{"compound": "wurtzite AlN with Ga on 8.33% of the cation sites and Lu on 8.33% of the cation sites", "system": "stress-free, one quasi-random Al40Ga4Lu4N48 cell", "method": "r2SCAN+rVV10", "effective coordination number of Al": 4.0, "mean bond length of Al [Å]": 1.897, "effective coordination number of Ga": 4.0, "mean bond length of Ga [Å]": 1.959, "effective coordination number of Lu": 4.0, "mean bond length of Lu [Å]": 2.127}
{"compound": "rs-AlN doped with 6.25% O (anion-site basis) and containing 2.08% compensating cation vacancies (cation-site basis)", "system": "Al₄₇N₄₅O₃ periodic cell, no epitaxial constraint, relaxed lattice", "method": "r2SCAN+rVV10", "effective coordination number of Al": 6.0, "mean bond length of Al [Å]": 2.011, "effective coordination number of N": 5.9, "mean bond length of N [Å]": 2.012, "effective coordination number of O": 4.9, "mean bond length of O [Å]": 2.002}
{"compound": "nonpolar layered hexagonal AlN in which the layers are held flat and indium substitutes for 16.7% of all cations while occupying only alternate basal layers", "system": "Al₄₀In₈N₄₈ periodic cell, no epitaxial constraint, relaxed lattice", "method": "r2SCAN+rVV10", "effective coordination number of Al": 4.4, "mean bond length of Al [Å]": 1.962, "effective coordination number of In": 4.8, "mean bond length of In [Å]": 2.115, "effective coordination number of N": 4.4, "mean bond length of N [Å]": 1.981}
{"compound": "rock-salt AlN co-doped with 16.7 at.% Mg and 16.7 at.% Zr (cation basis)", "system": "stress-free, Al₃₂Mg₈Zr₈N₄₈ SQS supercell, one configuration", "method": "r2SCAN+rVV10", "effective coordination number of Al": 5.8, "mean bond length of Al [Å]": 2.060, "effective coordination number of Zr": 5.8, "mean bond length of Zr [Å]": 2.161, "effective coordination number of Mg": 5.8, "mean bond length of Mg [Å]": 2.149}
{"compound": "layered hexagonal AlN, held flat, with Zr substituted on 12.5% of cation sites and 4.17% of cation sites left vacant for charge compensation", "system": "stress-free, Al₄₀Zr₆N₄₈ SQS supercell, one configuration", "method": "r2SCAN+rVV10", "effective coordination number of Al": 4.5, "mean bond length of Al [Å]": 1.949, "effective coordination number of Zr": 4.7, "mean bond length of Zr [Å]": 2.089, "effective coordination number of N": 4.3, "mean bond length of N [Å]": 1.964}
{"compound": "wurtzite AlN with Sc on 50% of the cation sites, with the dopants filling whole columns along c", "system": "stress-free, Al24Sc24N48 cell", "method": "r2SCAN+rVV10", "effective coordination number of Al": 4.0, "mean bond length of Al [Å]": 1.907, "effective coordination number of Sc": 4.0, "mean bond length of Sc [Å]": 2.095, "effective coordination number of N": 3.7, "mean bond length of N [Å]": 1.979}
{"compound": "(Ca, Zr) co-doped layered hexagonal Al₀.₇₅Sc₀.₂₅N with 4.17% Ca and 4.17% Zr on the cation sites, layers held flat", "system": "stress-free, Al₃₂Sc₁₂Zr₂Ca₂N₄₈ SQS supercell, one configuration", "method": "r2SCAN+rVV10", "effective coordination number of Al": 4.5, "mean bond length of Al [Å]": 1.974, "effective coordination number of Zr": 4.8, "mean bond length of Zr [Å]": 2.099, "effective coordination number of Sc": 4.8, "mean bond length of Sc [Å]": 2.115}
{"compound": "rocksalt-structured AlN with substitutional Sc at a cation fraction of 41.7%", "system": "stress-free, Al₂₈Sc₂₀N₄₈ SQS supercell, one configuration", "method": "r2SCAN+rVV10", "effective coordination number of Al": 5.8, "mean bond length of Al [Å]": 2.081, "effective coordination number of Sc": 5.9, "mean bond length of Sc [Å]": 2.171, "effective coordination number of N": 5.8, "mean bond length of N [Å]": 2.114}
{"compound": "Ca/Ta co-substituted wurtzite AlN with cation-site fractions of 16.7% Ca and 8.33% Ta", "system": "stress-free, Al₃₆Ca₈Ta₄N₄₈ SQS supercell, one configuration", "method": "r2SCAN+rVV10", "effective coordination number of Al": 3.9, "mean bond length of Al [Å]": 1.904, "effective coordination number of Ca": 4.0, "mean bond length of Ca [Å]": 2.254, "effective coordination number of Ta": 3.9, "mean bond length of Ta [Å]": 1.949}
{"compound": "rocksalt-structured AlN with substitutional Y at a cation fraction of 50%", "system": "stress-free, Al₂₄Y₂₄N₄₈ SQS supercell, one configuration", "method": "r2SCAN+rVV10", "effective coordination number of Al": 4.2, "mean bond length of Al [Å]": 2.000, "effective coordination number of Y": 5.5, "mean bond length of Y [Å]": 2.356, "effective coordination number of N": 4.1, "mean bond length of N [Å]": 2.121}
{"compound": "AlN:Be,O (rock salt, Be cation fraction 4.17%, O anion fraction 4.17%)", "system": "stress-free, Al₄₆Be₂N₄₆O₂ SQS supercell, one configuration", "method": "r2SCAN+rVV10", "effective coordination number of Al": 6.0, "mean bond length of Al [Å]": 2.012, "effective coordination number of Be": 3.3, "mean bond length of Be [Å]": 1.818, "effective coordination number of N": 5.9, "mean bond length of N [Å]": 2.006}
{"compound": "w-Al₀.₇₅Sc₀.₂₅N with mutually compensating cation and nitrogen vacancies (2.08% and 2.08% of the respective sublattices)", "system": "stress-free, Al₃₅Sc₁₂N₄₇ SQS supercell, one configuration", "method": "r2SCAN+rVV10", "effective coordination number of Al": 3.9, "mean bond length of Al [Å]": 1.895, "effective coordination number of Sc": 4.0, "mean bond length of Sc [Å]": 2.081, "effective coordination number of N": 3.7, "mean bond length of N [Å]": 1.924}
{"compound": "layered hexagonal (held flat) AlN with La on 8.33% of the cation sites", "system": "clamped to the wurtzite phase's (0001) plane at +1% biaxial strain, one quasi-random Al44La4N48 cell", "method": "r2SCAN+rVV10", "effective coordination number of Al": 3.6, "mean bond length of Al [Å]": 1.851, "effective coordination number of La": 4.2, "mean bond length of La [Å]": 2.274, "effective coordination number of N": 3.3, "mean bond length of N [Å]": 1.850}
{"compound": "rock salt AlN with Zn on 33.3% of the cation sites and V on 16.7% of the cation sites", "system": "stress-free, one quasi-random Al24Zn16V8N48 cell", "method": "r2SCAN+rVV10", "effective coordination number of Al": 5.7, "mean bond length of Al [Å]": 2.032, "effective coordination number of V": 4.2, "mean bond length of V [Å]": 1.899, "effective coordination number of Zn": 5.7, "mean bond length of Zn [Å]": 2.142}
{"compound": "zinc blende Al0.75Sc0.25N with La on 4.17% of the cation sites", "system": "stress-free, one quasi-random Al34Sc12La2N48 cell", "method": "r2SCAN+rVV10", "effective coordination number of Al": 4.0, "mean bond length of Al [Å]": 1.913, "effective coordination number of Sc": 4.0, "mean bond length of Sc [Å]": 2.073, "effective coordination number of La": 4.0, "mean bond length of La [Å]": 2.308}
{"compound": "Al₀.₇₅Sc₀.₂₅N (wurtzite), Hf content 6.25% of cation sites, compensating cation vacancies 2.08% of cation sites", "system": "(0001) thin film under +1% biaxial strain, one quasirandom Al₃₂Sc₁₂Hf₃N₄₈ supercell", "method": "r2SCAN+rVV10", "effective coordination number of Al": 4.0, "mean bond length of Al [Å]": 1.909, "effective coordination number of Sc": 4.1, "mean bond length of Sc [Å]": 2.098, "effective coordination number of Hf": 4.5, "mean bond length of Hf [Å]": 2.093}
{"compound": "cubic zinc-blende Al₀.₇₅Sc₀.₂₅N with 2.08% of the cations substituted by Lu", "system": "stress-free, Al₃₅Sc₁₂LuN₄₈ SQS supercell, one configuration", "method": "r2SCAN+rVV10", "effective coordination number of Al": 4.0, "mean bond length of Al [Å]": 1.909, "effective coordination number of Sc": 4.0, "mean bond length of Sc [Å]": 2.066, "effective coordination number of Lu": 4.0, "mean bond length of Lu [Å]": 2.128}
{"compound": "Mg/Ge co-substituted wurtzite AlN with cation-site fractions of 4.17% Mg and 4.17% Ge", "system": "stress-free, Al₄₄Mg₂Ge₂N₄₈ SQS supercell, one configuration", "method": "r2SCAN+rVV10", "effective coordination number of Al": 4.0, "mean bond length of Al [Å]": 1.889, "effective coordination number of Mg": 4.0, "mean bond length of Mg [Å]": 2.030, "effective coordination number of Ge": 4.0, "mean bond length of Ge [Å]": 1.874}
{"compound": "rocksalt-structured AlN with substitutional Sc at a cation fraction of 66.7%", "system": "stress-free, Sc₃₂Al₁₆N₄₈ SQS supercell, one configuration", "method": "r2SCAN+rVV10", "effective coordination number of Al": 5.9, "mean bond length of Al [Å]": 2.120, "effective coordination number of Sc": 5.9, "mean bond length of Sc [Å]": 2.203, "effective coordination number of N": 5.9, "mean bond length of N [Å]": 2.172}
{"compound": "Al₀.₇₅Sc₀.₂₅N (wurtzite), Zr content 6.25% of cation sites, compensating cation vacancies 2.08% of cation sites", "system": "(0001) thin film under +1% biaxial strain, one quasirandom Al₃₂Sc₁₂Zr₃N₄₈ supercell", "method": "r2SCAN+rVV10", "effective coordination number of Al": 4.0, "mean bond length of Al [Å]": 1.909, "effective coordination number of Sc": 4.1, "mean bond length of Sc [Å]": 2.098, "effective coordination number of Zr": 4.5, "mean bond length of Zr [Å]": 2.111}
{"compound": "Ga/Gd co-substituted wurtzite AlN with cation-site fractions of 8.33% Ga and 8.33% Gd", "system": "stress-free, Al₄₀Ga₄Gd₄N₄₈ SQS supercell, one configuration", "method": "r2SCAN+rVV10", "effective coordination number of Al": 4.0, "mean bond length of Al [Å]": 1.900, "effective coordination number of Ga": 4.0, "mean bond length of Ga [Å]": 1.963, "effective coordination number of Gd": 4.0, "mean bond length of Gd [Å]": 2.207}
{"compound": "wurtzite AlN with Be on 8.33% of the cation sites and Zr on 8.33% of the cation sites", "system": "stress-free, one quasi-random Al40Be4Zr4N48 cell", "method": "r2SCAN+rVV10", "effective coordination number of Al": 4.0, "mean bond length of Al [Å]": 1.892, "effective coordination number of Be": 3.9, "mean bond length of Be [Å]": 1.838, "effective coordination number of Zr": 4.0, "mean bond length of Zr [Å]": 2.046}
{"compound": "aluminum-doped tetragonal Hf₀.₅Zr₀.₅O₂ (space group P42/nmc) with Al on 6.25% of its cation sites and compensating vacancies on 1.56% of its O sites", "system": "+1% biaxial strain relative to the polar phase's (001) plane, lowest-energy orientation for this phase, one Hf₁₅Zr₁₅Al₂O₆₃ SQS cell", "method": "r2SCAN+rVV10", "remark": "the tetragonal cell is distorted, and is tetragonal only on average", "effective coordination number of Al": 4.0, "mean bond length of Al [Å]": 1.815, "effective coordination number of Hf": 6.1, "mean bond length of Hf [Å]": 2.107, "effective coordination number of Zr": 6.5, "mean bond length of Zr [Å]": 2.146}
{"compound": "calcium-substituted bulk Al₀.₆₇Sc₀.₃₃N in the graphite-like hexagonal phase (sheets held planar, 12.5% of cations substituted, compensated by removing 4.17% of the nitrogen)", "system": "stress-free, Al₂₆Sc₁₆Ca₆N₄₆ SQS supercell, one configuration", "method": "r2SCAN+rVV10", "effective coordination number of Al": 4.1, "mean bond length of Al [Å]": 1.959, "effective coordination number of Sc": 4.8, "mean bond length of Sc [Å]": 2.130, "effective coordination number of Ca": 4.2, "mean bond length of Ca [Å]": 2.293}